First-principles data

- Cr adatom defect in free-standing monolayer WSe2 (2H phase): r2SCAN+rVV10+SOC (remark: such values missed their lab check) E(0/+) - E_VBM 0.53 eV, E_CBM - E(0/+) 0.88 eV, (+1/0) charge transition level relative to the vacuum level -4.56 eV
- wurtzite GaN [P63mc], silicon replacing nitrogen, M_tot = 2 μ_B at q = +1, M_tot = 1 μ_B at q = 0: DD-r2SCAN (remark: one charge is never the lowest (negative U); the same atoms are lower as another defect) E(0/+) - E_VBM 1.41 eV, E_CBM - E(0/+) 2.28 eV [experiment: GaN (P63mc): defect level below the conduction band = 0.37 eV (for Si, deep Si-associated trap, not the shallow donor); GaN (wurtzite, P63mc): defect level below the conduction band = 29 meV (for Si, donor, infrared spectroscopy)]
- wurtzite ZnO [P63mc], palladium replacing zinc, M_tot = 2 μ_B at q = +2, M_tot = 3 μ_B at q = +1: HSE06 E(+/2+) - E_VBM 0.10 eV, E_CBM - E(+/2+) 2.44 eV
- Zr interstitial impurity inside a free-standing octahedral (1T) ZrSe2 monolayer: r2SCAN+rVV10+SOC (remark: a shallow level, mostly set by the cell's size; depends on the cell's size; such values missed their lab check) E(+/2+) - E_VBM 0.30 eV, E_CBM - E(+/2+) 0.39 eV, (+2/+1) charge transition level relative to the vacuum level -5.53 eV
- beta-Si3N4, selenium replacing nitrogen, 3-coordinate N site, mean N–Si bond length 1.74 Å, spin-only moments 1 μB (charge -2) and 0 μB (charge -3): HISS (remark: it has rearranged away from the named sites; one charge is never the lowest (negative U); this method missed its lab check) E(3-/2-) - E_VBM 5.09 eV, E_CBM - E(3-/2-) 1.53 eV
- rhombohedral YOF [R-3m], silicon replacing oxygen: DD-RSH-CAM (remark: the host's gap may be too wide) E(2+/5+) - E_VBM 5.40 eV, E_CBM - E(2+/5+) 3.13 eV, E(2-/-) - E_VBM 6.14 eV, E_CBM - E(2-/-) 2.38 eV
- MgO [Fm-3m], sulfur replacing oxygen, M_tot = 0 μ_B at q = +4, M_tot = 1 μ_B at q = +3: HISS (remark: one charge is never the lowest (negative U); an unsure charge correction; this method missed its lab check) E(3+/4+) - E_VBM 1.97 eV, E_CBM - E(3+/4+) 5.84 eV
- an adatom of Li on free-standing monolayer 2H-MoSe2: rev-vdW-DF2 (remark: such values missed their lab check) E(0/+) - E_VBM 1.12 eV, E_CBM - E(0/+) 0.37 eV, (+1/0) charge transition level relative to the vacuum level -4.41 eV